Computed values

[DD-r2SCAN] low quartz (silicon dioxide), V_Si-V_O complex, net spin moment: 1 μB for charge +1, 0 μB for charge 0 (remark: one charge is never the lowest (negative U); such values missed their lab check): Franck–Condon relaxation energy in charge state +1 after a vertical transition from charge state 0 = 2.05 eV, Huang–Rhys factor S for relaxation in charge state +1 from the geometry of charge state 0 = 54, effective phonon energy ħΩ in charge state +1, along the +1/0 configuration coordinate = 33 meV, Franck–Condon relaxation energy in charge state 0 after a vertical transition from charge state +1 = 2.31 eV, Huang–Rhys factor S for relaxation in charge state 0 from the geometry of charge state +1 = 54, effective phonon energy ħΩ in charge state 0, along the +1/0 configuration coordinate = 39 meV